DFT results

Compound & Space group & Method & Number of electrons in occupied 4d states per Y atom & DOS-weighted average of E − EF over occupied Y 4d states [eV] & Number of electrons in occupied 4d states per Pd atom & DOS-weighted average of E − EF over occupied Pd 4d states [eV] & Number of electrons in occupied 3d states per Cu atom & DOS-weighted average of E − EF over occupied Cu 3d states [eV] \\
\hline
YPd7Cu5 & #44 & r2SCAN meta-GGA & 1.8 & -2.96 & 9.4 & -2.62 & 9.8 & -2.55 \\